## ScZrCoNi (space group F-43m)
DFT-PBE results
site magnetic moment (max.): 0.51 μ_B
μ_0M_s: 0.05 T
magnitude of the spin polarization at the Fermi level: 3 %
ferromagnetic stabilization energy relative to the lowest competing magnetic order: 6 meV per magnetic atom

## MoSCl3 (space group C2/c)
r2SCAN+D4 results
site magnetic moment (max.): 0.88 μ_B
μ_0M_s: 0.00 T
ferromagnetic stabilization energy relative to the lowest competing magnetic order: -29 meV per magnetic atom

## Ba3MnTc2O9 (barium manganese technetium oxide) (space group R-3m)
PBE+U results
site magnetic moment (max.): 2.79 μ_B
μ_0M_s: 0.17 T

## Zr-Mn-Al compound Zr2MnAl3 (space group P63/mmc)
DFT-r2SCAN results
site magnetic moment (max.): 3.49 μ_B
μ_0M_s: 0.00 T
magnitude of the spin polarization at the Fermi level: 0.0 %
ferromagnetic stabilization energy relative to the lowest competing magnetic order: -91 meV per magnetic atom

## ZnMnF5 (zinc manganese fluoride) (space group C2/c)
r2SCAN+U+rVV10 results
site magnetic moment (max.): 3.23 μ_B
μ_0M_s: 0.00 T
ferromagnetic stabilization energy relative to the lowest competing magnetic order: -4 meV per magnetic atom

## NaMnCl4 (space group P21/c)
r2SCAN+U results
site magnetic moment (max.): 3.79 μ_B
μ_0M_s: 0.33 T
ferromagnetic stabilization energy relative to the lowest competing magnetic order: 1.6 meV per magnetic atom

## SrFeSn2O6 (strontium iron tin oxide) (space group P63/mcm)
r2SCAN+U results
site magnetic moment (max.): 3.47 μ_B
μ_0M_s: 0.00 T
ferromagnetic stabilization energy relative to the lowest competing magnetic order: -1 meV per magnetic atom

## Cs2Mn4SnTe3 (cesium manganese tin telluride) (space group Amm2)
r2SCAN+rVV10 results
site magnetic moment (max.): 4.19 μ_B
μ_0M_s: 0.00 T
ferromagnetic stabilization energy relative to the lowest competing magnetic order: -306 meV per magnetic atom